Simulation summary

monoclinic Al1 Ca2 Ir2 Zn3 [Cm, #8]
functional: r2SCAN
5d-projected electron count per Ir site in the occupied bands: 8.7
occupied Ir 5d band center relative to the Fermi level: -2.45 eV
3d-projected electron count per Zn site in the occupied bands: 10
occupied Zn 3d band center relative to the Fermi level: -7.24 eV
3p-projected electron count per Al site in the occupied bands: 2.5
occupied Al 3p band center relative to the Fermi level: -3.22 eV

rhombohedral Hf3 Nb3 Sn2 [R32, #155]
functional: r2SCAN
5d-projected electron count per Hf site in the occupied bands: 3.0
occupied Hf 5d band center relative to the Fermi level: -1.83 eV
4d-projected electron count per Nb site in the occupied bands: 4.4
occupied Nb 4d band center relative to the Fermi level: -1.64 eV
5s-projected electron count per Sn site in the occupied bands: 1.2
occupied Sn 5s band center relative to the Fermi level: -8.38 eV

cubic Bi1 Dy1 [Fm3̄m, #225]
functional: r2SCAN+rVV10
NN Dy–Bi separation: 3.13 Å

orthorhombic Ba2 O5 Sb1 [Pnma, #62]
functional: r2SCAN
electronic density of states N(EF) with SO coupling: 0.47 per eV per atom

Ba2Cu2ZrS5 [C2/m]
functional: HSE06
calculated bandgap: 0.96 eV

monoclinic Cu9 Ni3 Y1 [C2/m, #12]
functional: r2SCAN
density of electronic states at εF: 0.45 per eV per atom

orthorhombic Cu1 Ga1 La1 [Pnma, #62]
functional: r2SCAN
lightness (L*): 79
colour parameter a*: 0.00
CIE b*: -3
chroma C*: 3

Ta2Nb3W2 [C2/m]
functional: r2SCAN
electronic density of states N(EF) with SO coupling: 1.00 per eV per atom
atomisation energy per atom including spin-orbit effects: 7.07 eV/atom